Calculated properties

| compound | symmetry | case | functional | remark | result |
|---|---|---|---|---|---|
| InGa2Al3P6 | Cm, no. 8 | - | revPBE | - | hole conductivity effective mass (directional harmonic mean) 0.286 m_e |
| In2GaAlP4 | P3m1, no. 156 | substitutional Hg impurity at the Al site, 1 of 4 replaced | LDA | doubtful: it includes the strain energy of another functional's geometry | energy of substitution 2.01 eV |
| CdZn2S3 | I-4m2, no. 119 | (100) slab, film 5.9 angstroms in thickness | PBE | - | E_vac − E_VBM 5.90 eV |
| WGeSi | C2/m | (100) surface, 8.3 Å film | PBE | - | E_vac − EF 4.60 eV |
| In2Ga4PSb5 | Pm, no. 6 | substitutional Hg impurity at the In site (next to 4 Sb), 1 of 4 replaced | PBE | - | electronic density of states near the Fermi level (within about 0.4 eV) 0.156 states/eV per atom |
| Mn2CoIrSi2 | Pmc21 | - | LDA | - | atomic volume 12.0 Å3/atom |
| hexagonal trisodium phosphide | P63/mmc, no. 194 | (0001) slab, film 13.2 angstroms in thickness | PBEsol | - | electron affinity (EA) 2.17 eV |
| CdZnSe2 | R3m, no. 160 | (11-20) slab, film 8.3 angstroms in thickness | AM05 | doubtful: it includes the strain energy of another functional's geometry | E_surf 0.30 J/m^2 |